{"compound": "yttrium scandium indium nitride (YScInN3)", "space_group": "Cmmm, No. 65", "method": "rSCAN", "remark": "doubtful", "hole eff. mass (directional harmonic avg.) [m0]": 0.607}